| Compound | Case | Method | Remark | Result |
|---|---|---|---|---|
| wurtzite Al0.83Sc0.17N with Y on 16.7% of the cation sites | stress-free, one quasi-random Al32Sc8Y8N48 cell, single domain | r2SCAN | the same calculation in r2SCAN+rVV10 missed its lab check | piezoelectric strain coefficient d33 17.0 pm/V; piezoelectric strain coefficient d31 -6.7 pm/V; piezoelectric strain coefficient d15 -3.7 pm/V; effective piezoelectric coefficient d33,f of a clamped film along c 9.64 pm/V |
| amorphous indium gallium zinc oxide with an atomic ratio of In:Ga:Zn = 1:1:2 | O atom (bonded to 1 In, 2 Ga and 1 Zn at 1.85 to 2.33 Å), pristine, quenched model 3 | LAK on r²SCAN geometries | such values missed their lab check; a learned potential made the glass | ¹⁷O NMR quadrupolar coupling parameter C_Q 3.17 MHz |